First-principles data

Q: What does DFT-r2SCAN give for W (bcc) sigma-5 (210)[001] symmetric tilt boundary containing Si (substituting on the most open W site, one solute atom per 0.90 nm²) (remark: this method missed its lab check)?
A: The segregation energy relative to a substitutional site in bulk W (negative = favorable segregation) is -0.10 eV.

Q: What does DFT-r2SCAN give for F at the coincidence interface of W(001) with TiN(001) (substituting on the most compressed W site, one solute atom per 0.80 nm², matched at 8:9 surface cells, rotated by 45°, TiN strained by -0.2% and -0.2%) (remark: not checked against measurements; an idealized interface, with no sites tried inside the TiN; the solute relaxes over 1 Å off that site)?
A: The segregation energy relative to a substitutional site in bulk W (negative = favorable segregation) is -4.44 eV.